Computed values

We ran PET-MAD (a learned potential) on O hopping along Si⁰-Si²⁺-O at a Si(001)/SiO2 interface, model B (entry 33: Si-Si 2.37 Å, Si-O-Si 143°) at +1.0% strain with charge +1 and found that its ΔE_f referenced to the atom in the Si crystal and the host at the same charge q is -1.29 eV and its reaction energy ΔE for the diffusion step is 5.53 eV.
We ran PET-MAD (a learned potential) on Al hopping along O-Si⁴⁺-O at a Si(110)/SiO2 interface, model E (around 25: Si-O-Si 157° and 138°) at +1.5% strain with charge +1 and found that its ΔE_f referenced to the atom in the Si crystal and the host at the same charge q is 1.97 eV and its reaction energy ΔE for the diffusion step is -0.278 eV.
When the B jump across Si(II)-O-Si(IV) bridge no. 21 (bond angle 150°) in model B of the SiO2/Si(001) interface carrying a total charge of +1 is calculated with PET-MAD (a learned potential), the ΔE_f referenced to the atom in the Si crystal and the host at the same charge q is 2.85 eV and the reaction energy ΔE for the diffusion step is 0.123 eV.
We ran HSE06 (VASP, on a learned potential's structure) on Ca hopping along Si⁴⁺-S(for O)-Si⁴⁺ in amorphous SiO2, model A (across 22: Si-O-Si 136°) with charge +2 and found that its ΔE_f referenced to the atom in the Si crystal and the host at the same charge q is -13.2 eV and its reaction energy ΔE for the diffusion step is 0.185 eV.
We ran PET-MAD (a learned potential) on Ga migration along the Si⁰-Si³⁺-O path at a rough Si(001)/SiO2 interface (entry 2, Si-Si bond length 2.27 Å, Si-O-Si angle 124°) in the +1 charge state and found that its ΔE_f referenced to the atom in the Si crystal and the host at the same charge q is 0.7 eV and its reaction energy ΔE for the diffusion step is 3.30 eV.
When P hopping along Si⁰-Si³⁺-O at a Si(111)/SiO2 interface, model A (entry 13: Si-Si 2.34 Å, Si-O-Si 133°) at -7.0% strain with charge -3 is calculated with r²SCAN (CP2K, on a learned potential's structure), the ΔE_f referenced to the atom in the Si crystal and the host at the same charge q is 0.991 eV and the reaction energy ΔE for the diffusion step is 2.94 eV.
We ran PET-MAD (a learned potential) on Na migration in the +1 charge state along O-Si⁴⁺-O in a-SiO2 (model A, around site 40, Si-O-Si angles 128° and 128°) and found that its ΔE_f referenced to the atom in the Si crystal and the host at the same charge q is -3.76 eV and its reaction energy ΔE for the diffusion step is -0.0526 eV.
When Be hopping along Si¹⁺-O-Si⁴⁺ at a Si(110)/SiO2 interface, model C (across 10: Si-O-Si 135°) at +3.0% strain with charge +1 is calculated with DFT-HSE06, the ΔE_f referenced to the atom in the Si crystal and the host at the same charge q is -1.85 eV and the migration energy is 1.17 eV.